DFT results

clean SnO2(110) (rutile), ligand transfer O* + COCl2 → O-COCl* + Cl*, which hands Cl to a top Sn atom (originally bonded to 5 O), periodic surface cell, 1.29 nm² in area; r²SCAN+rVV10 (remark: sensitive to the slab's thickness); ZPE correction to Ea, referenced to the start of the path -0.02 eV; ΔZPE of the transition state relative to the separated reactants 0.02 eV; ZPE correction to the adsorption energy before reaction 0.05 eV; ΔE_ZPE for the reaction, from isolated reactants to product 0.07 eV
isolated slab with 6 metal-atom layers built from bulk ferroelectric Pca21 ZrO2 in the (010) orientation, c is the polar axis, 2×1 cell, bare, 2 Gd substituting Zr plus 1 missing O per 54 Å² cell, in the film's middle layers; one-shot HSE06 on r²SCAN+rVV10 orbitals and geometries (remark: not checked against measurements; the doped film is only metastable; includes a rearrangement of a face); doping reaction energy (reactant: bixbyite Gd2O3, by-product: monoclinic ZrO2) -0.203 eV per Gd